Calculated properties

Compound, System, Theory, Remark, Switching barrier [meV per 5-atom cell]
single-layer In2S3 with an α-In2Se3-type structure, "at +1% biaxial strain, uniform polarization reversal at fixed lattice", PBEsol, not checked against measurements, 38.47
single-layer Ga2Se3 with an α-In2Se3-type structure, uniform polarization reversal at fixed lattice, HSE06 on r²SCAN+rVV10 geometries, not checked against measurements; not at this method's own saddle, 27.68